According to r2SCAN+rVV10 shifted to the HSE06 gap, C4H14MgN2O10P2 [P2_1, monoclinic] has a refractive index at 589 nm (along a) of 1.55, a refractive index at 589 nm (along b) of 1.60 and a refractive index at 589 nm (along c) of 1.66.
At the r2SCAN+rVV10 shifted to the HSE06 gap level, Tl6Br5F [C2/m, monoclinic] shows a refractive index at 589 nm (at 24° from c) of 2.40, a refractive index at 589 nm (along b) of 2.43 and a refractive index at 589 nm (at 47° from a) of 2.46.
According to r2SCAN+rVV10 shifted to the HSE06 gap, Ba3SbP [P2_1/c, monoclinic] has a refractive index at 589 nm (at 28° from c) of 3.49, a refractive index at 589 nm (along b) of 3.47 and a refractive index at 589 nm (at 18° from a) of 3.91.
According to r2SCAN shifted to the HSE06 gap, BaCaAl4O8 [Imm2] has a refractive index at 589 nm (along a) of 1.69, a refractive index at 589 nm (along b) of 1.70 and a refractive index at 589 nm (along c) of 1.69.
According to r2SCAN shifted to the HSE06 gap, Y6SeO12 [R-3, rhombohedral] has a refractive index at 589 nm (across c) of 1.97 and a refractive index at 589 nm (along c) of 1.96.
According to r2SCAN shifted to the HSE06 gap, PaMnH6 [R-3m] has a refractive index at 589 nm (across c) of 4.77 and a refractive index at 589 nm (along c) of 4.82.
At the r2SCAN+rVV10 shifted to the HSE06 gap level, Ta3TeI4Cl3 [P3m1, trigonal] shows a refractive index at 589 nm (across c) of 2.53 and a refractive index at 589 nm (along c) of 2.69.
At the r2SCAN+U shifted to the HSE06 gap level, SrBi3Fe3TiO12 [R3, rhombohedral] shows a refractive index at 589 nm (across c) of 2.52 and a refractive index at 589 nm (along c) of 2.42.
At the r2SCAN+rVV10 shifted to the HSE06 gap level, RbGaAl2Cl8 [R-3, rhombohedral] shows a refractive index at 589 nm (across c) of 1.75 and a refractive index at 589 nm (along c) of 1.74.
At the r2SCAN+rVV10 shifted to the HSE06 gap level, CaLaAgTe3 [P21/m] shows a refractive index at 589 nm (at 29° from a) of 3.34, a refractive index at 589 nm (along b) of 3.41 and a refractive index at 589 nm (at 16° from c) of 3.51.
According to r2SCAN+rVV10 shifted to the HSE06 gap, Na2Y2NpSe6 [C2/m, monoclinic] has a refractive index at 589 nm (perpendicular to the ab plane) of 2.35, a refractive index at 589 nm (along a) of 2.61 and a refractive index at 589 nm (along b) of 2.62.
At the r2SCAN+rVV10 shifted to the HSE06 gap level, AsSBr [P21/c] shows a refractive index at 589 nm (at 3° from a) of 2.45, a refractive index at 589 nm (along b) of 2.79 and a refractive index at 589 nm (nearly perpendicular to the ab plane) of 2.81.